[rev-vdW-DF2] atomic O on the Si-terminated PtSi(011) surface, axes b < a < c, 1.3 O atoms/nm², most stable site (remark: metastable, as a structure with a displaced host atom lies lower): smallest of the three oxygen vibration frequencies in the rigid-lattice approximation = 116 cm⁻¹, median of the three oxygen vibration frequencies in the rigid-lattice approximation = 128 cm⁻¹, vibrational wavenumber of O in the frozen host (highest of its three modes) = 871 cm⁻¹